Computed values

DFT-r2SCAN gives C3CaK3N6Na (space group R-3m, #166) a mean atomic volume of 15.2 A^3/atom.

DFT-r2SCAN predicts that GaO4V2 (space group I41/amd, #141) has a K0 of 209 GPa.